Calculated properties

Q: What does HSE06 on r²SCAN geometries give for a Ga atom (with a share of the trapped electrons; neighbours O at 1.87, 1.93, 1.97 and 2.28 Å; nearest metal Ga at 2.51 Å; 1.59 Å from the defect) at an O vacancy (charge 0; the missing O was bonded to 1 In and 2 Ga; nearest metals Ga at 1.6 Å, Ga at 1.8 Å, In at 2.3 Å, Zn at 2.9 Å and Zn at 3.0 Å) in amorphous InGaZnO4 (remark: such values missed their lab check; a learned potential made the glass)?
A: The quadrupole coupling C_Q of ⁷¹Ga is -25.0 MHz and the field-gradient asymmetry η is 0.58.

Task: estimate the HSE06 on r²SCAN geometries result for a Ga atom (bonded to 4 O; 2.88 Å from the defect) at interstitial H (charge +1; as a hydroxyl; nearest metals In at 2.6 Å, In at 2.7 Å, Ga at 2.8 Å, In at 2.8 Å and Ga at 2.9 Å) in amorphous indium-gallium oxide (1:1 In:Ga) (remark: such values missed their lab check; a learned potential made the glass; the sign means little, as η is near 1).
Answer: quadrupole coupling C_Q of ⁷¹Ga 18.2 MHz

Q: What does r²SCAN give for a Ga atom (bonded to 4 O; 3.43 Å from the defect) at an O vacancy holding one H (charge +1; as H on metal; the missing O was bonded to 3 Ga; nearest metals Ga at 1.8 Å, Ga at 2.2 Å, Ga at 2.4 Å, Ga at 3.3 Å and Ga at 3.5 Å) in amorphous gallium-zinc oxide (5:1 Ga:Zn) (remark: such values missed their lab check; a learned potential made the glass)?
A: The quadrupole coupling C_Q of ⁷¹Ga is 20.9 MHz and the field-gradient asymmetry η is 0.23.

Q: What does r²SCAN give for a Ga atom (bonded to 4 O; 3.31 Å from the defect) at an O vacancy holding one H (charge -1; as H on metal; the missing O was bonded to 4 Ga; nearest metals Ga at 1.7 Å, Ga at 2.0 Å, Ga at 2.2 Å, Ga at 2.2 Å and Ga at 3.3 Å) in amorphous In-Ga oxide (In:Ga = 1:2) (remark: such values missed their lab check; a learned potential made the glass; it may ionize in a larger cell; metals trap two of the electrons, and in HSE06 such forms are almost never as stable as charge +1)?
A: The quadrupole coupling C_Q of ⁷¹Ga is 6.9 MHz and the field-gradient asymmetry η is 0.76.